Simulation summary

gaseous [LiBr]2, name: lithium bromide dimer
functional: ωB97M-V//ωB97X-D3(BJ)
contribution of lithium 2s atomic orbitals to the molecular orbital holding the excess electron in the rearranged anion: 86 %
attached-electron orbital fraction outside the space of occupied free-atom shells at the rearranged anion geometry: 10 %
rms radius of the added electron's orbital after rearrangement of the anion: 2.9 Å